Simulation summary

PET-OMat-S (machine-learned potential) predicts that ordered Cd<sub>0.2</sub>Hg<sub>0.8</sub>S (space group Imm2) (remark: without LO-TO splitting) has a maximum zone-center phonon frequency (no LO-TO splitting) of 262 1/cm. SevenNet-l3i5 (machine-learned potential) gives TlAlPAs (space group R3m) (remark: without LO-TO splitting) a maximum zone-center phonon frequency (no LO-TO splitting) of 421 1/cm. GGA-PBEsol predicts that ordered Ga<sub>0.2</sub>Al<sub>0.8</sub>N (space group Imm2) (+1% uniaxial strain along [100]) (remark: without LO-TO splitting) has a maximum zone-center phonon frequency (no LO-TO splitting) of 776 1/cm. GGA-PBEsol predicts that Nb4Au (space group Fmmm) (remark: without LO-TO splitting) has a maximum zone-center phonon frequency (no LO-TO splitting) of 209 1/cm.